| Compound | Space group | System | Theory | Remark | Result |
|---|---|---|---|---|---|
| Pca2₁ HfO2 with Ca on 3.12% and Ta on 6.25% of the cation sites | - | zero stress, single Hf29Ta2CaO64 SQS, single domain, axis 1 ∥ long axis, axis 3 ∥ P (fluorite reference) | PBEsol | not checked against measurements | C11 380 GPa; C22 390 GPa; C33 379 GPa; C23 129 GPa; C13 116 GPa; C12 149 GPa |
| Al7InN8 | Cm | vanadium replacing indium, ordered alloy | G₀W₀@r2SCAN + r2SCAN relaxation energies | less sure for a partly filled d or f shell; the host's gap may be too narrow; not converged with the cell's size; not checked against measurements | (2+/+) CTL above the VBM 1.81 eV |
| amorphous oxide of In and Ga in the atomic ratio 1:1 | - | O atom (neighbours Ga at 1.89 Å (which has 4 O), Ga at 1.92 Å (4 O), Ga at 1.97 Å (5 O); 2.43 Å from the defect) at an O vacancy holding one H (charge +1; as H on metal; the missing O was bonded to 3 Ga; nearest metals Ga at 1.7 Å, Ga at 2.0 Å, Ga at 2.3 Å, Ga at 3.3 Å and In at 3.5 Å) | LAK ΔSCF on r2SCAN geometries | not checked against measurements; a learned potential made the glass; without the cell's charged background, about 0.2 eV higher per unit of positive charge | ΔBE(O 1s) relative to the O mean in the defect-free film 1.06 eV |
| BiSbTe3 | P2/m | Ga on Bi's site, an ordered alloy | HSE06 | an unsure finite-size correction; spin-orbit coupling matters here, and is left out; a charge may not be stable; a lower state may be missing; this method missed its lab check | (0/2-) CTL above the VBM 0.44 eV; (0/2-) CTL below the CBM 0.19 eV |